Simulation summary

formula & space group & case & functional & result \\
\hline
monoclinic Co-Ni-Al compound CoNiAl$_2$ & #11 & on the lattice of CoNiSi2 & DFT (r2SCAN) & ⟨d$_{NN}$⟩ 2.322 Å; Al-site bond length averaged over the 12 nearest neighbours 2.533 Å \\
tetragonal Ni$_8$B$_3$C & #89 & +2.4% biaxial strain in the (110) plane, other dimensions held & DFT (r2SCAN) & ⟨d$_{NN}$⟩ 2.115 Å; shortest B–neighbor distance in the first coordination shell 2.100 Å; longest B bond length in the first coordination shell 2.186 Å \\
hcp Fe & #194 & +3% uniaxial strain along [1-100], other dimensions held & DFT (r2SCAN) & ⟨d$_{NN}$⟩ 2.391 Å; shortest Fe–neighbor distance in the first coordination shell 2.391 Å; longest Fe bond length in the first coordination shell 2.489 Å \\
tetragonal La$_4$SbS$_7$ & #115 & on the lattice of La4AsS7 & DFT (r2SCAN) & ⟨d$_{NN}$⟩ 2.892 Å; Sb-site bond length averaged over the 8 nearest neighbours 3.080 Å \\